* Co2Pd2Ni in I4mm, (110) surface, 3.7 Å film: GGA-PBEsol surface energy 2.24 J/m2
* In3 La2 Te6 Y1(010) in C2/m, monoclinic, 6.7 Å film: r2SCAN meta-GGA surface energy 0.56 J/m2
* HgMgTe2 in R3m, (11-20) surface, 4.6 Å film: WC (remark: doubtful: it includes the strain energy of another functional's geometry) surface energy 0.27 J/m2
* Pt2 Si2 Zn1(110) in C2/m, monoclinic, 16.5 Å film: PET-OMat-S (machine-learned potential) surface energy 1.18 J/m2
* Ge2 N1 Y4(001) in I4/mmm, tetragonal, 22.6 Å film: r2SCAN+rVV10 surface energy 1.04 J/m2
* Hf1 La2 Pt2 Zr1(001) in Ibam, orthorhombic, 9.3 Å film: PET-MAD-S 1.6 (machine-learned potential) surface energy 1.32 J/m2
* Co5 Ir2(001) in C2/m, monoclinic, 11.2 Å film: MACE-MPA-0 (machine-learned potential) surface energy 2.49 J/m2
* Zr4CoNi in I422, (100) surface, 9.5 Å film: HSE06 hybrid DFT (remark: doubtful: it includes the strain energy of another functional's geometry) surface energy 1.81 J/m2
* C6 Nb1 Sc3 Ta2(010) in C2/m, monoclinic, 4.8 Å film: r2SCAN+SOC (remark: doubtful: it includes the strain energy of another functional's geometry) surface energy 3.57 J/m2
* Hg2 Mg1 Se3(100) in Imm2, orthorhombic, 10.8 Å film: r2SCAN+SOC (remark: doubtful: it includes the strain energy of another functional's geometry) surface energy 0.30 J/m2
* Al5 Cu1 Ru4(101) in P4/m, tetragonal, 11.0 Å film: vdW-DF2 (remark: doubtful: it includes the strain energy of another functional's geometry) surface energy 2.01 J/m2
* Ga1 In1 Ti2(110) in P4/mmm, tetragonal, 4.1 Å film: GGA-PBEsol surface energy 1.61 J/m2